| formula | case | theory | remark | vacuum level at the polarization's positive face minus that at its negative face [eV] |
|---|---|---|---|---|
| slab model of the orthorhombic Pca21 Hf0.5Zr0.5O2 (001) surface (free-standing, 6 cation layers) | polar axis c, Hf and Zr in alternate planes, with 4 H2O taken up on each face per 26 Å² cell, faces named by its polarization as cut | HSE06 on r2SCAN+rVV10 geometries | not checked against measurements; the film left that phase as it relaxed, and what it became depends on the search; some molecules are loosely bound and turn easily; sensitive to the arrangement of H | 0.01 |
| a free-standing (011) film of 8 cation layers cut from polar orthorhombic (Pca21) HfO2 | polar axis c, with 1 HCl taken up on each face per 37 Å² cell | r2SCAN+rVV10 | not checked against measurements; it may have no barrier to the lower form; sensitive to the arrangement of H; only metastable | -2.32 |
| slab model of the orthorhombic Pca21 ZrO2 (011) surface (free-standing, 8 cation layers) | polar axis c, with 1 H2O taken up on each face and 1 × (H⁺ taken off on the positive face and H⁺ added on the negative face) per 38 Å² cell | LDA on r2SCAN+rVV10 geometries | not checked against measurements; sensitive to the arrangement of H | 0.02 |
| 4-cation-layer free-standing (0001) slab of hexagonal wurtzite AlN (P63mc) | 2×2 cell, with 3 × (OH⁻ added on the positive face and H⁺ added on the negative face) per 33 Å² cell | HSE06 on r2SCAN+rVV10 geometries | not checked against measurements; sensitive to the arrangement of H | 1.21 |